ZrRu3O8 (space group Immm); r2SCAN; elongation of the crystal's equilibrium form: 1.29; Wulff shape flatness: 1.012; average surface energy of the equilibrium crystal shape: 1.27 J m⁻²; ΔE_f (5 nm particle): -1.623 eV atom⁻¹; sphericity Ψ of the equilibrium particle shape: 0.88
Al2WO6 (space group P42/mnm); HSE06; computed E_gap: 3.05 eV
Mn2Ni (space group Immm); r2SCAN; transport spin polarization (negative if minority spins dominate): 0.00 %; lowest plasma frequency ω_p along any direction: 3.98 eV; largest plasma energy ħω_p along any direction: 5.14 eV; resistivity × mean free path (ρλ): 10.6 10⁻¹⁶ Ω m²; ρλ figure of merit along the optimum axis: 8.4 10⁻¹⁶ Ω m²; resistivity scaling figure of merit ρ_0 × λ (worst axis): 15.6 10⁻¹⁶ Ω m²
Zr4Co4Si7 (space group I4/mmm); r2SCAN; magnetization M: 0.00 μB/atom
CdHgSbBr (space group Pmma, No. 51); r2SCAN+rVV10; bulk modulus K: 20 GPa
Al₇Pt₄Ca₃ (space group C2/m, No. 12); r2SCAN; magnetization M: 0.00 μB/atom
Cs2LiGaP2 (space group Ibam); r2SCAN+rVV10; shear modulus: 18 GPa; modulus of elasticity in tension: 43 GPa
In₂NiSe₄ (space group P3̄m1, No. 164); r2SCAN+rVV10; exfoliation energy per unit area: 16.4 meV/Å²; E_exf (no vdW term): 3.11 meV/Å²
Sc₂CaS₄ (space group Pnma, No. 62); evGW0; computed E_gap: 3.10 eV
Hf₆CuN₄ (space group R3̄m, No. 166); r2SCAN; ΔE_f: -1.44 eV atom⁻¹
GaIr₂Tb₂ (space group C2/c, No. 15), neutral Tb vacancy, terbium chemical potential at its upper limit; r2SCAN; formation energy E_f: 3.23 eV
Sn₂Pr₂O₇ pyrochlore (110) surface; the study of adsorption in HSE06+D4 (starting from r2SCAN's structures); HSE06+D4 adsorption energy of hydrogen: -1.441 eV
HfCa₆O₈ (space group Fm3̄m, No. 225), Sr interstitial; r2SCAN, against HSE06's band edges; position of the defect's donor level below E_CBM: 0.04 eV; distance of the deepest charge transition level from the closer band edge: 0.24 eV
SmRbS₂ (space group R3̄m, No. 166), substitutional P impurity at the S site; the study of a defect (r2SCAN+rVV10, against HSE06's band edges); defect formation energy for a midgap Fermi level, minimized over the allowed atomic chemical potentials: 1.40 eV
orthorhombic SnSrO₃ (101) surface (space group Pnma, No. 62); PBEsol; surface energy γ: 1.23 J m⁻²
Tl2ThSe3 (space group P21/m); HSE06; computed E_g^dir: 2.15 eV; computed E_g (with SOC): 1.86 eV
Cr2Ta2O11 (space group R-3m); HSE06; computed E_gap: 3.18 eV
perovskite RhDyO₃ (010) surface; r2SCAN (remark: may be polar); surface energy γ: 2.17 J m⁻²
Sn₇TiO₁₆ (space group Immm, No. 71), treated as non-magnetic; r2SCANh; ΔE_f: -2.04 eV atom⁻¹
Ta₂ZrSe₆ (space group C2/m, No. 12); r2SCAN+D4; exfoliation energy per unit area: 17.6 meV/Å²; E_exf (no vdW term): 5.7 meV/Å²
NbNaS₂ (space group P6₃/mmc, No. 194), H interstitial; the study of a defect (r2SCAN+rVV10, against HSE06's band edges); defect formation energy for a midgap Fermi level, minimized over the allowed atomic chemical potentials: 1.56 eV
ZnRh₄Sc₃ (112̄0) surface (space group R3̄m, No. 166); r2SCAN; surface energy γ: 1.84 J m⁻²
Sc₂SiS (100) surface (space group I4₁/amd, No. 141); r2SCAN; surface energy γ: 0.79 J m⁻²
ZnFe (101) surface (space group P4/mmm, No. 123); r2SCAN; DFT-r2SCAN adsorption energy of atomic oxygen: -0.56 eV; DFT-r2SCAN adsorption energy of atomic nitrogen: -0.04 eV; r2SCAN-calculated ΔΔE_ads(N − O): 0.52 eV
MgB₇ (space group Imma, No. 74); r2SCAN; ΔE_f: -0.16 eV atom⁻¹
Hf7RuO16 (space group P1), (110) surface; r2SCAN (remark: may be polar); surface energy γ: 1.60 J m⁻²
CoY₃O₆ (space group Cmc2₁, No. 36); r2SCAN+rVV10; ΔE_f: -3.25 eV atom⁻¹
Pt₅Ge (space group C2/m, No. 12); r2SCAN; ΔE_f: -0.20 eV atom⁻¹
SnBe₁₅Se₈S₈ (space group Fmm2, No. 42); r2SCANh; ΔE_f: -0.97 eV atom⁻¹
OsTi₃Zr₂ (202̄5) surface (space group R3̄m, No. 166); r2SCAN; work function: 3.50 eV
NdBa₂SbO₆ (space group R3̄, No. 148); r2SCAN (on a learned potential's structures, which DFT didn't relax again where its forces were small, with any size correction from that potential's own relaxations) (remark: here with no correction for the supercell's size); interstitial Cu migration barrier along the lowest-energy path: 1.356 eV
IrRu₂ (space group Cmcm, No. 63); r2SCAN; ρ_calc: 15.91 g/cm^3; formation energy ΔE_cp relative to the most competing phases: -1 meV atom⁻¹; E_coh: 6.63 eV atom⁻¹; electronic density of states at the Fermi level N(E_F): 0.78 per eV per atom